partially F-substituted Ge(111):H (one H per top Ge atom, 4.8 H nm⁻² exchanged for F), surface unit cell of 1.25 nm²
functional: HSE06//r2SCAN+rVV10
remark: r2SCAN+rVV10 missed its lab check on level shifts
valence-band maximum (VBM) of the upper half-slab on the absolute vacuum scale: -6.58 eV
LUMO energy of the top half of the slab with respect to the vacuum level: -5.47 eV